| crystal | space group | functional | result | experiment |
|---|---|---|---|---|
| CsSrNbO4 | P21/m, monoclinic | r²SCAN shifted to the HSE06 gap | n_∞ 1.72; ion-clamped dielectric constant 2.96; optical constant n at 589 nm 1.75; birefringence in the long-wavelength limit 0.074; Δn at 589 nm 0.079; Abbe's number 41 | - |
| LaAg3(CN)6·3H2O | P63/mcm, hexagonal | r²SCAN+rVV10 shifted to the HSE06 gap | n_∞ 1.85; ion-clamped dielectric constant 3.43; optical constant n at 589 nm 1.93; birefringence in the long-wavelength limit 0.127; Δn at 589 nm 0.080; Abbe's number 12 | refractive index = 1.66 (at 589 nm, least principal value) |
| MnN2Cl2 | C2/m, monoclinic | r²SCAN+rVV10 shifted to the HSE06 gap | n_∞ 1.64; ion-clamped dielectric constant 2.70; optical constant n at 589 nm 1.66; birefringence in the long-wavelength limit 0.081; Δn at 589 nm 0.083; Abbe's number 49 | - |
| Ca2ZnO3 | Cmc21, orthorhombic | r²SCAN shifted to the HSE06 gap | n_∞ 1.80; ion-clamped dielectric constant 3.24; optical constant n at 589 nm 1.83; birefringence in the long-wavelength limit 0.027; Δn at 589 nm 0.028; Abbe's number 34 | - |
| NaLi2ICl6 | P1, triclinic | r²SCAN+rVV10 shifted to the HSE06 gap | n_∞ 1.93; ion-clamped dielectric constant 3.74; optical constant n at 589 nm 2.04; birefringence in the long-wavelength limit 0.521; Δn at 589 nm 0.653; Abbe's number 11 | - |
| RuSi2 | Cmce | r²SCAN shifted to the HSE06 gap | n_∞ 4.10; ion-clamped dielectric constant 16.8; optical constant n at 589 nm 5.24; birefringence in the long-wavelength limit 0.134; Δn at 589 nm 0.326; direct optical absorption onset E_onset at 1 μm⁻¹ 1.72 eV | - |
| MoSe6ICl6 | P-1, triclinic | r²SCAN+U+rVV10 shifted to the HSE06 gap | n_∞ 2.88; ion-clamped dielectric constant 8.29; optical constant n at 589 nm 3.05; birefringence in the long-wavelength limit 0.279; Δn at 589 nm 1.254; direct optical absorption onset E_onset at 1 μm⁻¹ 0.91 eV | - |
| Sr3SiO5 | I4/mcm, tetragonal | r²SCAN shifted to the HSE06 gap | n_∞ 1.77; ion-clamped dielectric constant 3.15; optical constant n at 589 nm 1.79; birefringence in the long-wavelength limit 0.002; Δn at 589 nm 0.002; Abbe's number 54 | Sr3SiO5 (P4/ncc): refractive index = 1.795 (at 589 nm, greatest principal value) |
| NaSr2CrF8 | P21/c, monoclinic | r²SCAN+U shifted to the HSE06 gap | n_∞ 1.47; ion-clamped dielectric constant 2.17; optical constant n at 589 nm 1.48; birefringence in the long-wavelength limit 0.008; Δn at 589 nm 0.008; Abbe's number 87 | - |
| P | Amm2, orthorhombic | r²SCAN+rVV10 shifted to the HSE06 gap | n_∞ 3.07; ion-clamped dielectric constant 9.45; optical constant n at 589 nm 3.58; birefringence in the long-wavelength limit 0.344; Δn at 589 nm 0.544; direct optical absorption onset E_onset at 1 μm⁻¹ 1.94 eV | P (black phosphorus, Cmce): size of the birefringence = 0.245 (at 520 nm); P (isometric (colorless or yellow), I-43m): refractive index = 2.117 (at 589 nm) |
| C12H8CuN2O4 | Cc, monoclinic | r²SCAN+rVV10 shifted to the HSE06 gap | n_∞ 1.62; ion-clamped dielectric constant 2.64; optical constant n at 589 nm 1.65; birefringence in the long-wavelength limit 0.068; Δn at 589 nm 0.075; Abbe's number 33 | - |
| La3CoGa2O9 | P-3m1, trigonal | r²SCAN+U shifted to the HSE06 gap | n_∞ 2.17; ion-clamped dielectric constant 4.71; optical constant n at 589 nm 2.22; birefringence in the long-wavelength limit 0.004; Δn at 589 nm 0.004; Abbe's number 31 | - |
| AgInSn2Br6 | R3, rhombohedral | r²SCAN+rVV10 shifted to the HSE06 gap | n_∞ 2.34; ion-clamped dielectric constant 5.48; optical constant n at 589 nm 2.58; birefringence in the long-wavelength limit 0.030; Δn at 589 nm 0.061; direct optical absorption onset E_onset at 1 μm⁻¹ 2.52 eV | - |
| EuY3(PO4)4 | Cm, monoclinic | r²SCAN shifted to the HSE06 gap | n_∞ 1.69; ion-clamped dielectric constant 2.85; optical constant n at 589 nm 1.70; birefringence in the long-wavelength limit 0.088; Δn at 589 nm 0.097; Abbe's number 60 | - |
| Na4DyPu3S8 | R-3m | r²SCAN shifted to the HSE06 gap | n_∞ 2.26; ion-clamped dielectric constant 5.13; optical constant n at 589 nm 2.47; birefringence in the long-wavelength limit 0.254; Δn at 589 nm 0.411; direct optical absorption onset E_onset at 1 μm⁻¹ 2.32 eV | - |
| Na2MgZn2Se4 | C2/m, monoclinic | r²SCAN shifted to the HSE06 gap | n_∞ 2.31; ion-clamped dielectric constant 5.34; optical constant n at 589 nm 2.45; birefringence in the long-wavelength limit 0.072; Δn at 589 nm 0.100; direct optical absorption onset E_onset at 1 μm⁻¹ 2.73 eV | - |
| AgHfGe2O7 | C2 | r²SCAN shifted to the HSE06 gap | n_∞ 2.05; ion-clamped dielectric constant 4.20; optical constant n at 589 nm 2.59; birefringence in the long-wavelength limit 0.245; Δn at 589 nm 0.602; direct optical absorption onset E_onset at 1 μm⁻¹ 2.21 eV | - |
| Cu4CoGe2S7 | C2, monoclinic | r²SCAN shifted to the HSE06 gap | n_∞ 2.97; ion-clamped dielectric constant 8.81; optical constant n at 589 nm 4.23; birefringence in the long-wavelength limit 0.086; Δn at 589 nm 0.319; direct optical absorption onset E_onset at 1 μm⁻¹ 1.76 eV | - |
| IrBiSb | P21/c, monoclinic | r²SCAN shifted to the HSE06 gap | n_∞ 5.23; ion-clamped dielectric constant 27.3; optical constant n at 589 nm 4.48; birefringence in the long-wavelength limit 0.773; Δn at 589 nm 0.431; direct optical absorption onset E_onset at 1 μm⁻¹ 0.68 eV | - |
| BaCa3Si10O6N12 | P1, triclinic | r²SCAN shifted to the HSE06 gap | n_∞ 1.87; ion-clamped dielectric constant 3.49; optical constant n at 589 nm 1.89; birefringence in the long-wavelength limit 0.028; Δn at 589 nm 0.029; Abbe's number 51 | - |
| BaHfF6 | Fm-3m, cubic | r²SCAN shifted to the HSE06 gap | n_∞ 1.36; ion-clamped dielectric constant 1.84; optical constant n at 589 nm 1.36; Abbe's number 84; direct optical absorption onset E_onset at 1 μm⁻¹ 9.46 eV; calculated blueshift of the absorption onset from the bandgap 0.34 eV | - |
| Rb3Ag2MgF9 | P-3m1, trigonal | r²SCAN shifted to the HSE06 gap | n_∞ 3.32; ion-clamped dielectric constant 11.0; optical constant n at 589 nm 0.20; birefringence in the long-wavelength limit 1.268; Δn at 589 nm 0.269; direct optical absorption onset E_onset at 1 μm⁻¹ 0.41 eV | - |
| RbLi2PuCl6 | R-3, rhombohedral | r²SCAN+rVV10 shifted to the HSE06 gap | n_∞ 1.58; ion-clamped dielectric constant 2.48; optical constant n at 589 nm 1.59; birefringence in the long-wavelength limit 0.023; Δn at 589 nm 0.025; Abbe's number 55 | - |
| BaLaAuS3 | Cmcm, orthorhombic | r²SCAN+rVV10 shifted to the HSE06 gap | n_∞ 2.52; ion-clamped dielectric constant 6.37; optical constant n at 589 nm 2.70; birefringence in the long-wavelength limit 0.074; Δn at 589 nm 0.097; direct optical absorption onset E_onset at 1 μm⁻¹ 2.85 eV | - |
| Cs2B4O5(OH)4·H2O | P-1 | r²SCAN shifted to the HSE06 gap | n_∞ 1.54; ion-clamped dielectric constant 2.36; optical constant n at 589 nm 1.55; birefringence in the long-wavelength limit 0.037; Δn at 589 nm 0.038; Abbe's number 81 | - |
| CsCrGe2Br8 | P-3, trigonal | r²SCAN+U+rVV10 shifted to the HSE06 gap | n_∞ 2.13; ion-clamped dielectric constant 4.55; optical constant n at 589 nm 2.26; birefringence in the long-wavelength limit 0.063; Δn at 589 nm 0.098; direct optical absorption onset E_onset at 1 μm⁻¹ 2.55 eV | - |
| Pb2HgO2(SO4) | P-1, triclinic | r²SCAN+rVV10 shifted to the HSE06 gap | n_∞ 2.02; ion-clamped dielectric constant 4.07; optical constant n at 589 nm 2.07; birefringence in the long-wavelength limit 0.095; Δn at 589 nm 0.100; Abbe's number 26 | - |
| BiBO3 | P2/c | r²SCAN shifted to the HSE06 gap + spin-orbit coupling | n_∞ 2.14; ion-clamped dielectric constant 4.57; optical constant n at 589 nm 2.22; birefringence in the long-wavelength limit 0.148; Δn at 589 nm 0.178; Abbe's number 17 | - |
| PbPdSi(P2O7)2 | P21/m, monoclinic | r²SCAN shifted to the HSE06 gap | n_∞ 1.76; ion-clamped dielectric constant 3.09; optical constant n at 589 nm 1.78; birefringence in the long-wavelength limit 0.078; Δn at 589 nm 0.087; Abbe's number 48 | - |
| PbYCuS3 | Pnma, orthorhombic | r²SCAN shifted to the HSE06 gap | n_∞ 2.83; ion-clamped dielectric constant 8.02; optical constant n at 589 nm 3.11; birefringence in the long-wavelength limit 0.079; Δn at 589 nm 0.102; direct optical absorption onset E_onset at 1 μm⁻¹ 2.65 eV | - |
| ordered ZrBr1.5Cl1.5 | Pm, monoclinic | r²SCAN+rVV10 shifted to the HSE06 gap | n_∞ 2.87; ion-clamped dielectric constant 8.21; birefringence in the long-wavelength limit 2.174; Δn at 589 nm 1.252; direct optical absorption onset E_onset at 1 μm⁻¹ 1.22 eV; calculated blueshift of the absorption onset from the bandgap 0.28 eV | - |
| Li2Mg3NpS6 | C2/m, monoclinic | r²SCAN shifted to the HSE06 gap | n_∞ 2.28; ion-clamped dielectric constant 5.22; optical constant n at 589 nm 2.39; birefringence in the long-wavelength limit 0.046; Δn at 589 nm 0.058; Abbe's number 16 | - |